DFT results

| formula | space group | case | method | remark | result |
|---|---|---|---|---|---|
| rock-salt MgO | - | Tc replacing Mg, charge +1, spin 1, about D4h symmetry, nucleus: O with 1 Tc at 2.12 Å and 5 Mg at 2.12 Å, 2.12 Å from the atom with the most spin, mean of 4 alike | PBEsol on HSE06 geometries | - | ¹⁷O A_iso 0.04 MHz; electron–nuclear dipolar coupling constant T for ¹⁷O (A∥ = A_iso + 2T) -3.48 MHz; ¹⁷O quadrupole coupling constant -2.87 MHz; N↑ − N↓ in the atom's Voronoi cell 0.042 electrons |
| C-type Y₂O₃ | - | Cu replacing Y, charge +2, spin 1, on the Y site with 6 O at a mean 2.28 Å, about C1 symmetry, nucleus: O with 1 Cu at 1.89 Å and 3 Y at 2.35 to 2.77 Å, 3.0 Å from the atom with the most spin | DD-PBE0 on HSE06 geometries | a lower, rearranged state exists | ¹⁷O A_iso -2.51 MHz; electron–nuclear dipolar coupling constant T for ¹⁷O (A∥ = A_iso + 2T) -3.07 MHz; ¹⁷O quadrupole coupling constant -8.03 MHz; N↑ − N↓ in the atom's Voronoi cell 0.034 electrons |
| tetragonal SrTiO₃ | - | Mn replacing Ti, charge -1, spin 2, about C1 symmetry, nucleus: O with 1 Ti at 1.88 Å, 1 Mn at 1.98 Å and 4 Sr at 2.67 to 2.83 Å, 1.98 Å from the atom with the most spin | PBEsol on HSE06 geometries | some of the distortion may be the host's own | ¹⁷O A_iso -3.34 MHz; electron–nuclear dipolar coupling constant T for ¹⁷O (A∥ = A_iso + 2T) 0.45 MHz; ¹⁷O quadrupole coupling constant -2.01 MHz; N↑ − N↓ in the atom's Voronoi cell 0.034 electrons |
| baddeleyite (ZrO₂) | - | S replacing O, charge +3, spin 1/2, on the O site with 3 Zr at a mean 2.09 Å, about C1 symmetry, nucleus: O with 3 Zr at 2.06 to 2.17 Å, 2.54 Å from the atom with the most spin | DD-PBE0 on HSE06 geometries | this charge is never the stable one | ¹⁷O A_iso -16.4 MHz; electron–nuclear dipolar coupling constant T for ¹⁷O (A∥ = A_iso + 2T) -14.8 MHz; ¹⁷O quadrupole coupling constant -1.10 MHz; N↑ − N↓ in the atom's Voronoi cell 0.089 electrons |
| alpha-Al₂O₃ | No. 167 | C–F defect pair (C(O)–F(O)), charge +1, spin 1, about C1 symmetry, nucleus: O with 4 Al at 1.84 to 2.01 Å, 2.73 Å from the atom with the most spin | DD-PBE0 on HSE06 geometries | the ground state is unsure | ¹⁷O A_iso -13.3 MHz; electron–nuclear dipolar coupling constant T for ¹⁷O (A∥ = A_iso + 2T) -3.51 MHz; ¹⁷O quadrupole coupling constant 2.40 MHz; N↑ − N↓ in the atom's Voronoi cell 0.043 electrons |
| HfO₂ | No. 29 | Sc–vacancy defect pair (Sc(Hf)–V(O)), charge +2, spin 1/2, on the O site with 3 Hf at a mean 2.10 Å, about C1 symmetry, nucleus: O with 3 Hf at 2.03 to 2.26 Å, 2.54 Å from the atom with the most spin | r2SCAN on HSE06 geometries | the electron may be partly the host's own; in a test radical the isotropic part was over 25% off the all-electron value | ¹⁷O A_iso -22.9 MHz; electron–nuclear dipolar coupling constant T for ¹⁷O (A∥ = A_iso + 2T) -22.8 MHz |
| α-quartz GeO2 | P3121 | Hf on Ge's site next to a vacancy of O, charge +1, spin 1/2, about C1 symmetry, nucleus: O with 2 Ge at 1.74 to 1.77 Å, 1.77 Å from the atom with the most spin | DD-PBE0 on HSE06 geometries | this charge is never the stable one | ¹⁷O A_iso -84.8 MHz; electron–nuclear dipolar coupling constant T for ¹⁷O (A∥ = A_iso + 2T) -11.9 MHz; ¹⁷O quadrupole coupling constant -7.83 MHz; N↑ − N↓ in the atom's Voronoi cell 0.073 electrons |
| ordered Hf₀.₅Zr₀.₅O₂ | No. 7 | Ta–H defect pair (Ta(Hf)–Hᵢ), polar orthorhombic phase, Hf and Zr in alternate (001) planes, charge +1, spin 1/2, about C1 symmetry, nucleus: O with 1 Hf at 2.12 Å, 2 Zr at 2.15 to 2.23 Å and 1 Ta at 2.22 Å, 2.22 Å from the atom with the most spin | HSE | this charge is never the stable one | ¹⁷O A_iso 0.21 MHz; electron–nuclear dipolar coupling constant T for ¹⁷O (A∥ = A_iso + 2T) -3.64 MHz; ¹⁷O quadrupole coupling constant 0.76 MHz; η_Q 0.57; N↑ − N↓ in the atom's Voronoi cell 0.036 electrons; local p-channel spin population (PAW-sphere projection) 0.009 electrons |